EAM (force field) predicts that AgAu5Cu10 (Immm) has a compression modulus of 119 GPa.

PBEsol predicts that orthorhombic CuAg$_9$ (Pmmm) has a compression modulus of 122 GPa.

PBEsol gives orthorhombic ordered LaCuAl$_{2.5}$Ga$_{0.5}$ (Amm2) a compression modulus of 89 GPa.

MACE-MPA-0 (machine-learned potential) gives La3IrO7 (Cmcm) a compression modulus of 114 GPa.

PET-MAD-S 1.6 (machine-learned potential) gives orthorhombic SnZnSc (Pnma) a compression modulus of 73 GPa.

PET-OMat-S (machine-learned potential) gives triclinic VCaRbI$_5$Cl (P1) a compression modulus of 9 GPa.

SevenNet-0 (machine-learned potential) gives cubic Rh$_2$CoSe$_4$ (Fd-3m) a compression modulus of 85 GPa.

HSE06 gives orthorhombic Y$_2$Se$_2$Te (Immm) a compression modulus of 42 GPa.

PBEsol gives monoclinic In$_3$NAsSb (Cm) a compression modulus of 64 GPa.

r²SCAN predicts that YbAsO4 (I41/amd) has a compression modulus of 158 GPa.

PET-OMat-S (machine-learned potential) predicts that trigonal Ta$_3$HfC$_2$As$_2$ (P3m1) has a compression modulus of 202 GPa.

rigid-ion Morse (force field) gives triclinic SrGe$_2$O$_5$ (P-1) (remark: doubtful) a compression modulus of 137 GPa.

PBEsol predicts that orthorhombic Ni$_2$CoW$_2$Si$_4$ (Imm2) has a compression modulus of 200 GPa.

PBEsol predicts that orthorhombic silver antimony disulfide (AgSbS$_2$) (Pnma) has a compression modulus of 43 GPa.

HSE06 gives Ti2GaC (R3m) a compression modulus of 153 GPa.

MACE-MPA-0 (machine-learned potential) predicts that LaYSi2O7 (C2) has a compression modulus of 121 GPa.